Simulation summary

At the r2SCAN+rVV10 level, In3Sb in Pmmm shows an elastic stiffness C11 of 56.6 GPa, an elastic stiffness C12 of 34.7 GPa, an elastic stiffness C13 of 43.0 GPa, an elastic stiffness C22 of 51.8 GPa, an elastic stiffness C23 of 34.3 GPa and an elastic stiffness C33 of 53.9 GPa.
According to r2SCAN+rVV10, tetragonal ordered NaIn₀.₅Al₀.₅S₂ in #82 has an elastic stiffness C11 of 76.9 GPa, an elastic stiffness C12 of 30.0 GPa, an elastic stiffness C13 of 32.6 GPa, an elastic stiffness C33 of 28.4 GPa, an elastic stiffness C44 of 20.5 GPa and an elastic stiffness C66 of 2.6 GPa.
At the r²SCAN level, monoclinic AuCu₂Zn₂ in #12 shows an elastic stiffness C46 of -5.8 GPa.
At the r²SCAN level, BaPdSi4 in C2/m shows an elastic stiffness C46 of 7.3 GPa.
According to r²SCAN, monoclinic ordered CuTe₀.₅S₁.₅ in #9 has an elastic stiffness C11 of 103 GPa, an elastic stiffness C12 of 42.0 GPa, an elastic stiffness C13 of 26.7 GPa, an elastic stiffness C22 of 103 GPa, an elastic stiffness C23 of 32.9 GPa and an elastic stiffness C33 of 90.7 GPa.
At the r²SCAN level, Ag3ZnIn2 in C2/c shows an elastic stiffness C44 of 27.5 GPa, an elastic stiffness C55 of 31.7 GPa, an elastic stiffness C66 of 11.9 GPa, an elastic stiffness C15 of 3.8 GPa, an elastic stiffness C25 of -1.4 GPa and an elastic stiffness C35 of 2.5 GPa.
According to r²SCAN, monoclinic Hf₅N₂ in #15 has an elastic stiffness C46 of 1.0 GPa.
At the r²SCAN level, NiSnSe in Pca21 shows an elastic stiffness C11 of 200 GPa, an elastic stiffness C12 of 51.8 GPa, an elastic stiffness C13 of 47.9 GPa, an elastic stiffness C22 of 196 GPa, an elastic stiffness C23 of 46.4 GPa and an elastic stiffness C33 of 205 GPa.
According to r²SCAN, trigonal Ca₂RuZn₆ in #164 has an elastic stiffness C11 of 110 GPa, an elastic stiffness C12 of 34.5 GPa, an elastic stiffness C13 of 59.9 GPa, an elastic stiffness C33 of 106 GPa, an elastic stiffness C44 of 34.3 GPa and an elastic stiffness C14 of 18.6 GPa.
At the r²SCAN level, orthorhombic ordered Ba₀.₇₅Sr₀.₂₅ in #63 shows an elastic stiffness C44 of 3.0 GPa, an elastic stiffness C55 of 9.8 GPa and an elastic stiffness C66 of 10.0 GPa.
According to r²SCAN, Ca2AgZn in P21/m has an elastic stiffness C44 of 23.0 GPa, an elastic stiffness C55 of 12.4 GPa, an elastic stiffness C66 of 19.1 GPa, an elastic stiffness C15 of -0.6 GPa, an elastic stiffness C25 of -1.3 GPa and an elastic stiffness C35 of 4.3 GPa.
At the r²SCAN level, monoclinic AuO₄Sb in #15 shows an elastic stiffness C46 of 10.2 GPa.
According to r²SCAN, Y2RhCu in P21/m has an elastic stiffness C44 of 24.8 GPa, an elastic stiffness C55 of 27.9 GPa, an elastic stiffness C66 of 38.5 GPa, an elastic stiffness C15 of 0.9 GPa, an elastic stiffness C25 of 0.8 GPa and an elastic stiffness C35 of 5.0 GPa.
At the r2SCAN+rVV10 level, monoclinic CaSc₂Te₄ in #10 shows an elastic stiffness C44 of 25.6 GPa, an elastic stiffness C55 of 30.1 GPa, an elastic stiffness C66 of 29.7 GPa, an elastic stiffness C15 of -12.3 GPa, an elastic stiffness C25 of 8.5 GPa and an elastic stiffness C35 of -2.1 GPa.
At the r²SCAN level, yaroshevskite (Cl₂Cu₉O₁₈V₄) shows an elastic stiffness C24 of -11.8 GPa, an elastic stiffness C25 of -1.0 GPa, an elastic stiffness C26 of -23.9 GPa, an elastic stiffness C34 of -4.6 GPa, an elastic stiffness C35 of 4.4 GPa and an elastic stiffness C36 of -15.5 GPa.
At the r²SCAN level, trigonal Ag₂PdPt₃ in #164 shows an elastic stiffness C11 of 339 GPa, an elastic stiffness C12 of 146 GPa, an elastic stiffness C13 of 127 GPa, an elastic stiffness C33 of 285 GPa, an elastic stiffness C44 of 36.1 GPa and an elastic stiffness C14 of -15.3 GPa.
According to r²SCAN, monoclinic C₃Cr₄Sc₂Si₃ in #15 has an elastic stiffness C44 of 87.9 GPa, an elastic stiffness C55 of 90.6 GPa, an elastic stiffness C66 of 124 GPa, an elastic stiffness C15 of -0.7 GPa, an elastic stiffness C25 of -0.6 GPa and an elastic stiffness C35 of -4.7 GPa.
According to r2SCAN+U, trigonal FeO₆SbZr in #149 has an elastic stiffness C11 of 354 GPa, an elastic stiffness C12 of 158 GPa, an elastic stiffness C13 of 148 GPa, an elastic stiffness C33 of 263 GPa, an elastic stiffness C44 of 134 GPa and an elastic stiffness C15 of -18.8 GPa.
According to r²SCAN, tetragonal NbPd₆Sc in #123 has an elastic stiffness C11 of 276 GPa, an elastic stiffness C12 of 145 GPa, an elastic stiffness C13 of 140 GPa, an elastic stiffness C33 of 274 GPa, an elastic stiffness C44 of 106 GPa and an elastic stiffness C66 of 111 GPa.
According to r²SCAN, Mg4In5Bi in Pmmm (remark: elastically unstable) has an elastic stiffness C44 of 10.7 GPa, an elastic stiffness C55 of -4.8 GPa and an elastic stiffness C66 of 8.6 GPa.
According to r2SCAN+U, monoclinic Au₂GeNiO₄ in #10 has an elastic stiffness C44 of 27.2 GPa, an elastic stiffness C55 of 29.3 GPa, an elastic stiffness C66 of 82.5 GPa, an elastic stiffness C15 of -2.3 GPa, an elastic stiffness C25 of -1.7 GPa and an elastic stiffness C35 of -7.0 GPa.
At the r²SCAN level, monoclinic Ga₂Ni₄Sr₃ in #12 shows an elastic stiffness C11 of 86.0 GPa, an elastic stiffness C12 of 29.0 GPa, an elastic stiffness C13 of 28.2 GPa, an elastic stiffness C22 of 122 GPa, an elastic stiffness C23 of 36.8 GPa and an elastic stiffness C33 of 68.2 GPa.
At the r2SCAN+rVV10 level, YPTeS3 in P-1 shows an elastic stiffness C24 of 0.4 GPa, an elastic stiffness C25 of 2.4 GPa, an elastic stiffness C26 of -0.3 GPa, an elastic stiffness C34 of 3.4 GPa, an elastic stiffness C35 of -8.0 GPa and an elastic stiffness C36 of -0.5 GPa.
At the r²SCAN level, Al5P3S3 in Pmm2 shows an elastic stiffness C11 of 138 GPa, an elastic stiffness C12 of 15.4 GPa, an elastic stiffness C13 of 41.6 GPa, an elastic stiffness C22 of 124 GPa, an elastic stiffness C23 of 38.4 GPa and an elastic stiffness C33 of 88.5 GPa.
At the r²SCAN level, V12ZnSn3 in Pmmm shows an elastic stiffness C44 of 60.0 GPa, an elastic stiffness C55 of 59.8 GPa and an elastic stiffness C66 of 60.3 GPa.
According to r²SCAN, monoclinic Bi₆HfO₁₆P₂ in #5 has an elastic stiffness C44 of 33.9 GPa, an elastic stiffness C55 of 35.9 GPa, an elastic stiffness C66 of 9.1 GPa, an elastic stiffness C15 of -12.9 GPa, an elastic stiffness C25 of -7.6 GPa and an elastic stiffness C35 of -13.5 GPa.
At the r2SCAN+U level, orthorhombic FeO₆Pd₃ in #65 shows an elastic stiffness C44 of 29.5 GPa, an elastic stiffness C55 of 63.4 GPa and an elastic stiffness C66 of 105 GPa.
At the r²SCAN level, orthorhombic AgCu₇ in #69 shows an elastic stiffness C11 of 242 GPa, an elastic stiffness C12 of 135 GPa, an elastic stiffness C13 of 83.4 GPa, an elastic stiffness C22 of 185 GPa, an elastic stiffness C23 of 138 GPa and an elastic stiffness C33 of 233 GPa.
According to r²SCAN, tetragonal NaNbO₃ in #127 has an elastic stiffness C11 of 237 GPa, an elastic stiffness C12 of 77.1 GPa, an elastic stiffness C13 of 70.9 GPa, an elastic stiffness C33 of 463 GPa, an elastic stiffness C44 of 89.5 GPa and an elastic stiffness C66 of 177 GPa.
According to r²SCAN, monoclinic Ca₃O₆Ru in #14 has an elastic stiffness C44 of 67.1 GPa, an elastic stiffness C55 of 46.6 GPa, an elastic stiffness C66 of 56.5 GPa, an elastic stiffness C15 of -0.8 GPa, an elastic stiffness C25 of 13.9 GPa and an elastic stiffness C35 of -18.3 GPa.
According to r²SCAN, La2CrO2Se2 in P-1 has an elastic stiffness C45 of -3.0 GPa, an elastic stiffness C46 of 6.2 GPa and an elastic stiffness C56 of 0.0 GPa.
At the r2SCAN+rVV10 level, triclinic C₅H₁₅NO₇P₂ in #2 shows an elastic stiffness C11 of 29.2 GPa, an elastic stiffness C12 of 9.6 GPa, an elastic stiffness C13 of 17.5 GPa, an elastic stiffness C22 of 44.6 GPa, an elastic stiffness C23 of 17.0 GPa and an elastic stiffness C33 of 38.4 GPa.